Calculated properties

r2SCAN predicts that a regular Al-O bond near the interface of Al2SiO5 on GaN(0001) (1.4 Å into the amorphous Al2SiO5 from interface 1, the Ga face, (0001), of GaN against Al2SiO5, total charge 0, reaction: among the atoms of Al-O + HF, a step that breaks O-H, O-Al, O-Al, Al-F, Al-O and Al-F and forms O-H, Al-O, Al-F and Al-O) (remark: one path at one site in one model; an end point may not be fully relaxed; not checked against measurements) has an energy change from the isolated neutral site and gaseous HF to the initial state of 0.25 eV.